Computed values

triclinic C17H15NO4 [P1], -2% (001) biaxial strain / PET-MAD-S 1.6+D3(BJ) (machine-learned potential) / strain energy: 0.200 meV per atom / ⟨σ∥⟩ (tension positive): -0.213 GPa
MnNi2Co [I4/mmm] / MEAM (force field) / softest optical mode frequency at q = 0 (negative if unstable): 197.3 cm^-1
tetragonal Nb2Mg [I4/mmm] / HSE / calculated band-gap energy: 0.00 eV
Cs4Ag2PBi [Amm2] / DFT-LDA / formation energy from the elements: -0.42 eV/atom
tetragonal CrPt9Au2 [P4/mmm] / MS1 / density of states within about 0.4 eV of the Fermi energy: 0.994 states/eV per atom / spin polarisation near the Fermi level: 10.64 % / maximum spin magnetic moment on a single atom: 2.685 μ_B
orthorhombic CsKPdSe2 [Imm2] / MACE-MPA-0 (machine-learned potential) / Hill shear modulus: 8.95 GPa / Young's modulus (Voigt–Reuss–Hill average): 23.98 GPa / Poisson's ratio (Hill): 0.339 / longitudinal sound speed in the polycrystalline material: 2.823 km s⁻¹ / transverse elastic wave velocity in the polycrystal: 1.393 km s⁻¹ / Debye temperature derived from elastic moduli: 147.6 K
orthorhombic Mn2Cd5Ga [Pbam] / MS0 (remark: doubtful: it includes the strain energy of another functional's geometry) / formation energy from the elements: 0.05 eV/atom
monoclinic Ta2MoWSi2C6 [Cm], +2.4% (001) biaxial strain / HISS / density of states within about 0.4 eV of the Fermi energy: 0.250 states/eV per atom / strain energy: 16.05 meV per atom / ⟨σ∥⟩ (tension positive): 8.716 GPa
orthorhombic ordered MnSe0.5Te0.5 [Pmmn], +3% (001) biaxial strain / PET-OMat-S (machine-learned potential) (remark: not the ground state) / strain energy: 9.534 meV per atom / ⟨σ∥⟩ (tension positive): 2.269 GPa
trigonal ZrSn2S6 [P-3m1] / rev-vdW-DF2 / cell volume per atom: 22.8 Å³ per atom
orthorhombic InAgO [Cmme], under 2.5 GPa / GGA-PBEsol / density of states within about 0.4 eV of the Fermi energy: 0.130 states/eV per atom
rhombohedral CaGe2P2 [R-3m], +1.6% (0001) biaxial strain / DFT-LDA / density of states within about 0.2 eV of the Fermi energy: 0.087 states/eV per atom
monoclinic Hf2VWC4 [C2/m] / DFT-LDA / cell volume per atom: 10.6 Å³ per atom
trigonal HfNbPtS6 [P3m1], ε_[11-20] = +1%, uniaxial / HSE06+D3(BJ) / density of states within about 0.2 eV of the Fermi energy: 0.183 states/eV per atom
tetragonal Ag3SiTe4 [I-42m] / r²SCAN / calculated band-gap energy: 0.00 eV
Cr6GaP [Pm-3] / HSE / density of states within about 0.2 eV of the Fermi energy: 0.473 states/eV per atom / Hill shear modulus: 157.5 GPa / Young's modulus (Voigt–Reuss–Hill average): 397.2 GPa / single-crystal elastic constant C11: 523.0 GPa / single-crystal elastic constant C12: 154.3 GPa / single-crystal elastic constant C44: 141.7 GPa
Ir5GaAl4 [P4/mmm] / DFT-LDA / calculated band-gap energy: 0.00 eV
orthorhombic Li6Cu2In [Immm], lattice parameters set to Cu2Au6In values / GGA-PBEsol / density of states within about 0.2 eV of the Fermi energy: 0.387 states/eV per atom
Hg3Zn2S5 [R3m], on the lattice of Hg3Zn2Se5 / DFT-LDA / calculated band-gap energy: 0.00 eV
IrCoCu2Al6 [P3m1] / mBEEF / density of states within about 0.2 eV of the Fermi energy: 0.235 states/eV per atom
tetragonal CrAl [I4_1/amd] / GGA-PBEsol / density of states within about 0.2 eV of the Fermi energy: 1.288 states/eV per atom / spin polarisation near the Fermi level: 56.62 % / maximum spin magnetic moment on a single atom: 1.077 μ_B
monoclinic RbGaP [C2/m] / HLE17 / electron effective mass m*: 0.29 m_e
tetragonal Pd2Pt2Al [I4/mmm], ε_[100] = +2%, uniaxial / MACE-MPA-0 (machine-learned potential) / cell volume per atom: 15.0 Å³ per atom
trigonal In4NPBi2 [P3m1], under 2 GPa / TM / calculated band-gap energy: 0.00 eV